Simulation summary

monoclinic VSeO4 [P21/c, no. 14], spins alternating (010) planes by r2SCAN meta-GGA (remark: doubtful) => average nearest-neighbor distance 1.680 Å